Calculated properties

At the r2SCAN meta-GGA level, He_i migration in TaC (space group Fm-3m) (rate-limiting transition state for 3D diffusion, He with 2 C and 2 Ta neighbors) shows a vibrational quantum of He for the lower of two modes orthogonal to the reaction coordinate (rigid host) of 78 meV and a vibrational quantum of He for the higher of two modes orthogonal to the reaction coordinate (rigid host) of 131 meV.